Task: estimate the r2SCAN meta-GGA result for PbSi3 (P3m1).
Answer: V/N 24.4 A^3/atom